Crystal & Space group & Method & Result \\
\hline
Tl3Y5 & P63/mcm & r²SCAN & energy of the lowest plasmon mode 11.28 eV \\
Hf3AlN & Cmcm & r²SCAN & energy of the lowest plasmon mode 16.44 eV; energy width ΔE of the hyperbolic window 0.00 eV \\
HfZr5 & P-62m & r²SCAN & energy of the lowest plasmon mode 7.83 eV \\
Ag3Sn & Imm2 & r²SCAN & energy of the lowest plasmon mode 9.83 eV \\
AlGa2Ta & I-4m2 & r²SCAN & energy of the lowest plasmon mode 16.10 eV; energy width ΔE of the hyperbolic window 0.00 eV \\
RhSi & Pnma & r²SCAN & energy of the lowest plasmon mode 21.33 eV; energy width ΔE of the hyperbolic window 0.34 eV \\
Zr6Ni16Si7 & Fm-3m & r²SCAN & energy of the lowest plasmon mode 18.73 eV \\
PrB2C2 & P4/mbm & r²SCAN & energy of the lowest plasmon mode 1.51 eV; width of the transparency window above the plasmon 0.00 eV \\
CNb2 & P-3m1 & r²SCAN & energy of the lowest plasmon mode 18.94 eV; energy width ΔE of the hyperbolic window 0.00 eV \\
Al3Co4Si & P4/mmm & r²SCAN & energy of the lowest plasmon mode 21.00 eV; energy width ΔE of the hyperbolic window 0.00 eV \\
Co6Ge6Mg & P6/mmm & r²SCAN & energy of the lowest plasmon mode 18.88 eV; energy width ΔE of the hyperbolic window 0.64 eV \\
Fe6GeSi & P4/mmm & r²SCAN & energy of the lowest plasmon mode 20.10 eV; energy width ΔE of the hyperbolic window 0.00 eV \\
BBeHf & P-6m2 & r²SCAN & energy of the lowest plasmon mode 2.70 eV; width of the transparency window above the plasmon 0.00 eV \\
Al2Cu5Pd & Pbam & r²SCAN & energy of the lowest plasmon mode 16.65 eV; energy width ΔE of the hyperbolic window 0.00 eV \\
Co5Si3 & P63/mcm & r²SCAN & energy of the lowest plasmon mode 20.32 eV; energy width ΔE of the hyperbolic window 0.00 eV \\
C2GeNb4Zn & P-6m2 & r²SCAN & energy of the lowest plasmon mode 18.85 eV; energy width ΔE of the hyperbolic window 0.00 eV \\
Y2CoB10 & Pbam & r²SCAN & energy of the lowest plasmon mode 19.48 eV; energy width ΔE of the hyperbolic window 0.00 eV \\
PrCo2Ge2 & I4/mmm & r²SCAN & energy of the lowest plasmon mode 16.14 eV \\
In7Sn2 & P-31m & r²SCAN & energy of the lowest plasmon mode 11.47 eV; energy width ΔE of the hyperbolic window 0.00 eV \\
NiPdTi4 & P4/mmm & r²SCAN & energy of the lowest plasmon mode 11.50 eV \\
Cu3Si & Pmmn & r²SCAN & energy of the lowest plasmon mode 17.40 eV \\
Hf3NiGa2Al3 & P-62m & r²SCAN & energy of the lowest plasmon mode 16.23 eV; energy width ΔE of the hyperbolic window 0.00 eV \\
GaSiTa4 & P4/mcc & r²SCAN & energy of the lowest plasmon mode 19.33 eV; energy width ΔE of the hyperbolic window 0.00 eV \\
TiNiSb & F-43m & r²SCAN & energy of the lowest plasmon mode 15.92 eV \\
CsMn2P2 & I4/mmm & r²SCAN & energy of the lowest plasmon mode 18.94 eV; energy width ΔE of the hyperbolic window 0.00 eV \\
HfN5Ti5 & C2/m & r²SCAN & energy of the lowest plasmon mode 12.50 eV; energy width ΔE of the hyperbolic window 0.00 eV \\
Ge3Te4 & R-3m & r2SCAN+rVV10 & energy of the lowest plasmon mode 16.79 eV; energy width ΔE of the hyperbolic window 0.00 eV \\
NiAs-type AlAs & P63/mmc & r²SCAN & energy of the lowest plasmon mode 18.05 eV; energy width ΔE of the hyperbolic window 0.00 eV \\
Ca2Pd4P3 & I-4m2 & r²SCAN & energy of the lowest plasmon mode 14.06 eV; energy width ΔE of the hyperbolic window 0.00 eV \\
AlRu5Si4 & P4/mmm & r²SCAN & energy of the lowest plasmon mode 23.81 eV; energy width ΔE of the hyperbolic window 0.00 eV \\
Mo3NZn2 & P4132 & r²SCAN & energy of the lowest plasmon mode 17.22 eV \\
Al6Ir5 & Immm & r²SCAN & energy of the lowest plasmon mode 20.92 eV; energy width ΔE of the hyperbolic window 0.00 eV \\